DFT results

Formula & Space group & Case & Functional & Remark & Result \\
\hline
tetragonal AgAl$_2$ & I4/mcm, #140 & (321) surface & r2SCAN & - & specific surface energy 0.75 J m-2 \\
Heusler DyAg2In & - & - & PBEsol & 4f levels left out & calculated band gap 0.00 eV \\
LiAg7Cd4Si4Te8Se8 & P1 & - & r2SCAN+rVV10 & - & calculated band gap 0.89 eV \\
orthorhombic Al$_7$BIn$_8$O$_{32}$Zn$_8$ & Fmm2, #42 & - & r2SCANh & - & net magnetic moment μ 0.00 μ_B/atom \\
CaPb(BO3)2 & R-3 & - & r2SCAN & - & compression modulus 114 GPa \\
cubic FeSiTc$_2$ & Fm$\bar{3}$m, #225 & - & r2SCAN & - & net magnetic moment μ 0.00 μ_B/atom \\
hexagonal Sn$_2$Ta & P6$_2$22, #180 & elements: metals & r2SCAN & - & formation energy of the most stable exchange antisite pair 1.85 eV \\
tetragonal CdF$_4$In$_2$ & I4/mmm, #139 & (001) surface & HSE06, as a correction to r2SCAN+rVV10 & - & ionization energy (HSE06) 4.62 eV; HSE06 electron affinity 3.46 eV \\
tetragonal pentavanadium trisilicide & - & - & r2SCAN & - & compression modulus 208 GPa \\
monoclinic Se$_2$Te & C2, #5 & - & G0W0@r2SCAN (with r2SCAN's spin-orbit coupling added) & - & calculated direct bandgap E$_g$,dir (G0W0 with SOC) 1.13 eV; calculated difference between the direct and fundamental band gaps (G0W0+SOC) 0.05 eV \\
cubic BeMg$_{26}$Se$_{27}$ & Fm$\bar{3}$m, #225 & - & B3LYP & - & net magnetic moment μ 0.00 μ_B/atom \\
rhombohedral B$_2$MgO$_6$Pb & R$\bar{3}$, #148 & - & r2SCAN+rVV10 & - & modulus of elasticity in shear 77 GPa; Young's modulus 197 GPa \\
orthorhombic AgBaTbTe$_3$ & Cmcm, #63 & - & r2SCANh & - & theoretical density 6.64 g/cm3; energy relative to the most stable decomposition products -30 meV per atom \\
monoclinic Cd$_2$O$_3$Rb$_2$ & P2$_1$/c, #14 & (011) surface & r2SCAN & - & specific surface energy 0.49 J m-2 \\
orthorhombic ordered In$_{0.5}$Al$_{0.5}$N & Pna2$_1$, #33 & $\mathrm{Co_{i}}$ defect & the study of a defect (r2SCAN, against HSE06's band edges) & - & defect formation energy at mid-gap under the most favorable growth conditions 2.96 eV; interstitial formation energy at mid-gap (elemental reference) 2.91 eV \\
triclinic Ag$_5$Se$_3$ & P$\bar{1}$, #2 & - & r2SCAN & - & E$_{form}$ -0.08 eV atom⁻¹ \\
monoclinic Cd$_3$Hg$_8$S$_4$TaTe$_8$ & Cm, #8 & - & HSE06 & - & calculated band gap 0.00 eV \\
tetragonal CdMg$_2$S$_4$Zn & I$\bar{4}$2m, #121 & - & r2SCAN & no self-trapped carrier was found & energy gain upon hole self-trapping 0.00 eV \\
InAlO3 & P63/mmc & - & HSE06 & - & average volume per atom 10.8 Å³ per atom \\
triclinic CdGe$_2$O$_5$ & P$\bar{1}$, #2 & - & r2SCAN & - & r2SCAN electronic dielectric constant 3.88 \\
tetragonal BiNi$_2$Sc$_5$ & I4/mcm, #140 & (105) surface & r2SCAN & - & specific surface energy 1.09 J m-2 \\
monoclinic fergusonite-type holmium niobate & - & - & r2SCAN & - & theoretical density 7.35 g/cm3; energy relative to the most stable decomposition products -117 meV per atom \\
LiYI4 & P2/m & - & HSE06 & - & calculated min. direct gap 3.21 eV \\
monoclinic In$_3$Na$_3$O$_8$Pt & C2/m, #12 & - & NEVPT2 & - & Cr³⁺ ⁴T2 band energy 2.219 eV; Cr³⁺ ⁴T1(F) band energy 3.27 eV \\
tetragonal AlNaSe$_2$ & I$\bar{4}$2d, #122 & - & r2SCAN+rVV10 & - & theoretical density 3.38 g/cm3; energy relative to the most stable decomposition products -56 meV per atom; cohesive energy of the solid 3.78 eV atom⁻¹ \\
BaAl2Si2 & I4/mmm & - & r2SCAN & - & root mean square Fermi velocity 6.33 10⁵ m/s; Drude plasma frequency for E ∥ a 3.00 eV; plasma frequency ω$_p$ along b 3.00 eV; plasma frequency ω$_p$ along c 2.76 eV \\
tetragonal GeVZr & I4/mmm, #139 & - & PBEsol & - & net magnetic moment μ 0.00 μ_B/atom \\
Sc2CuSi3 & Fmmm & (113) surface & r2SCAN & - & workfunction 4.21 eV \\
R-phase nitinol & P$\bar{3}$, #147 & - & r2SCAN & the magnetic order is undecided & net magnetic moment μ 0.00 μ_B/atom \\
triclinic CaGeO$_5$Sn & P$\bar{1}$, #2 & - & HSE06 & - & calculated min. direct gap 4.55 eV; theoretical density 5.03 g/cm3; energy relative to the most stable decomposition products -16 meV per atom \\
orthorhombic AgK$_2$NbS$_4$ & Fddd, #70 & - & r2SCAN & - & r2SCAN electronic dielectric constant 4.23 \\
cubic In$_3$S$_3$Se & I$\bar{4}$3m, #217 & - & r2SCAN & - & E$_{form}$ -0.67 eV atom⁻¹ \\